Formula & Symmetry & Case & Functional & Remark & Result \\
\hline
MgZnO2 & R-3m, No. 166 & antisite magnesium on the zinc sublattice (Mg_Zn), at the defect's most favorable μ limit & r2SCAN with HSE06 band edges & Its formation energy is below zero at every Fermi level, so either the crystal takes up this defect in bulk, or a competing phase that would limit it isn't listed & defect formation energy with EF halfway between the VBM and CBM -0.32 eV \\
rutile (titania) & - & zinc interstitial defect (Zn_i) & DFT-HSE06 & further charges may be stable & luminescence band width at room temperature for capture of a hole by the defect with charge +1 0.65 eV \\